Simulation summary

formula; system; theory; transition-state shift in the cell's outward dipole moment, referenced to the surface before the step [e Å]; μ⊥(products adsorbed) − μ⊥(initial surface) per cell, positive toward the vacuum [e Å]
diamond(100)-(2×1), with one H on each dimer atom; etch step (*C)2(*CH)CH + HCl(g) → (*C)(*CH)CHCl + *CH (HCl breaking the C-C back bond), 1.01 nm² cell; r²SCAN+rVV10; -0.58; -0.20